r2SCAN run on alpha-lithium aluminum oxide finished: calculated bandgap energy = 7.4 eV
r2SCAN run on hexagonal PrPd3Be2 (P6/mmm) finished: mass per unit volume = 8.56 g/cm3, decomposition energy (negative if stable) = -27 meV/atom, DOS at EF = 0.37 per eV per atom
r2SCAN run on hexagonal Pd4Hg2SbTe2 (P6_3/mmc) finished: modulus of elasticity in shear = 22 GPa, Young's modulus of elasticity = 61 GPa
r2SCAN run on monoclinic hafnium orthosilicate (P2_1/c) finished: mass per unit volume = 7.30 g/cm3, decomposition energy (negative if stable) = 194 meV/atom, E_coh = 6.99 eV/atom; vs measured: HfSiO4 (phase not stated): density = 6.97 g/cm³